DFT results

When Ta2Se5 (space group C2/c) is calculated with AM05 (remark: doubtful: the gap is so narrow that the bands may be crossed or inverted), the calculated band gap is 0.02 eV.